Simulation summary

According to r2SCAN+U, triclinic MnFe2Ti3P6O24 (space group P1) has a largest sphere-integrated spin magnetisation of 4.13 μB.
At the r²SCAN level, TiCr2AlC2 (space group P63/mmc) shows a Ti 3d orbital occupancy per atom of 2.8, a Cr 3d orbital occupancy per atom of 5.0, a mean energy of the filled chromium 3d states measured from the Fermi level of -2.48 eV, an Al 3p orbital occupancy per atom of 2.2, a mean energy of the filled aluminum 3p states measured from the Fermi level of -3.46 eV and a C 2p orbital occupancy per atom of 3.3.